{"formula": "the reaction MoOF* → MoO* + F* on Mo(110)", "xc": "r2SCAN+rVV10//rev-vdW-DF2", "remark": "the same calculation in rev-vdW-DF2 missed its lab check", "Ea from the adsorbed reactant [eV]": 0.76}
{"formula": "single gas-phase pair of neutral Ar and Hg atoms", "case": "energetically most favorable electronic state identified", "xc": "scalar-relativistic r2SCAN", "excitation energy from the lowest to the next electron configuration found at 0.3 Å [eV]": 0.89, "excitation energy from the lowest to the next electron configuration found at 0.35 Å [eV]": 0.22, "excitation energy from the lowest to the next electron configuration found at 0.4 Å [eV]": 0.49, "excitation energy from the lowest to the next electron configuration found at 0.5 Å [eV]": 0.02, "excitation energy from the lowest to the next electron configuration found at 0.6 Å [eV]": 0.10}